Computed values

formula; symmetry; theory; result
beta-HgI2O6; -; an optimally tuned hybrid with spin-orbit coupling; calculated band gap 4.8 eV
LaBaC4; C2/m; DFT (r2SCAN); total magnetic moment per atom 0.0 μB per atom